compound, case, functional, remark, thermodynamic threshold energy at 0 K [eV]
the gas-phase dissociative electron attachment e⁻ + ZnMe(CH2tBu) → ZnMe⁻ + CH2tBu, -, r2SCAN-D4//ωB97X-D3(BJ), not checked against measurements, 2.07
gas-phase DEA reaction e⁻ + B2Br4 → BBr2⁻ + BBr2, parent molecule: diboron tetrabromide, r2SCAN-D4//ωB97X-D3(BJ), not checked against measurements, 2.58
the gas-phase dissociative electron attachment e⁻ + GaCl(NMe2) → GaCl⁻ + NMe2, -, PBE0-D3(BJ)//ωB97X-D3(BJ), not checked against measurements, 0.54
electron-induced heterolytic cleavage ZnH(OH) → Zn(OH)⁺ + H⁻ in the gas phase, -, PBE0-D3(BJ)//ωB97X-D3(BJ), not checked against measurements, 11.46
the gas-phase dissociative ionization e⁻ + CBr → C + Br⁺ + 2 e⁻, -, r2SCAN-D4//ωB97X-D3(BJ), not checked against measurements, 15.40
gas-phase dissociative ionization e⁻ + ZnH(NHtBu) → ZnH⁺ + NHtBu + 2 e⁻, -, r2SCAN-D4//ωB97X-D3(BJ), not checked against measurements, 11.28
gas-phase dissociative electron attachment e⁻ + MoCp2Br2 → MoCp2Br⁻ + Br, -, r2SCAN-D4//ωB97X-D3(BJ), not checked against measurements, 1.31
gas-phase dissociative electron attachment e⁻ + SeH(SiMe3) → SeH⁻ + SiMe3, -, ωB97M-V//ωB97X-D3(BJ), not checked against measurements, 1.48